1. an extra Co atom in amorphous As2Se3, charge 0, mean over cells: r2SCAN meta-GGA (remark: a learned potential made the glass) Bader charge of Co (at the transition state of migration) 0.65 e, net spin moment (at the transition state of migration) 2 μB, distance from Co to its nearest atom (at the transition state of migration) 2.37 Å, strain energy of the glass (at the transition state of migration) 1.68 eV
2. alpha-quartz SiO2 [P3221, No. 154], Zr–Zr complex (ZrSi–ZrSi), lowest formation energy configuration for each q: HSE06 hybrid DFT (remark: the supercell may bias an open shell's anisotropy; depends on the cell's size; not checked against measurements) change in formation energy at a hydrostatic volume change of -1.5% (charge +1, Fermi level at the valence band top) 62 meV, change in formation energy at a hydrostatic volume change of +1.5% (charge +1, Fermi level at the valence band top) -51 meV, change in formation energy at -2% biaxial strain in the (001) plane (charge +1, Fermi level at the valence band top) 177 meV, change in formation energy at +2% biaxial strain in the (001) plane (charge +1, Fermi level at the valence band top) -130 meV, change in formation energy at -1% strain under uniaxial stress along [100] in the most favourable orientation (charge +1, Fermi level at the valence band top) 4 meV, change in formation energy at +1% strain under uniaxial stress along [100] in the most favourable orientation (charge +1, Fermi level at the valence band top) -57 meV